## amorphous SiO2 with 4.1 OH per nm², band of the Si-O stretch of O bonded to two Si (mixed with the O-Si stretch of SiH3 bonded to O; umbrella of SiH3 bonded to O; one mode per cell) at the reacting site before the step O-H* + O-SiH3* → (O)2SiH2* + H2 (earlier: SiH3(NiPr2) binds at O-H and loses NiPr2 as HNiPr2), 1.5 nm² cell
DFT (PBEsol) results
remark: such values missed their lab check in r2SCAN+rVV10; one small patch, and a learned potential made the glass
harmonic vibrational frequency: 1028 cm⁻¹

## otherwise H-covered Si(001)-2×1, band of the symmetric Ge-H stretch of GeH3 bonded to Ge (one mode per cell) at the reacting site after the step GeH4(g) → GeH3* + H* (at the two atoms of one dimer (bare Ge and bare Ge)), 2.4 nm² cell
r2SCAN+rVV10 results
remark: the product may have lower forms
harmonic vibrational frequency: 2116 cm⁻¹
anharmonic frequency (Morse estimate): 2037 cm⁻¹
harmonic vibrational frequency upon H-to-D isotopic substitution: 1500 cm⁻¹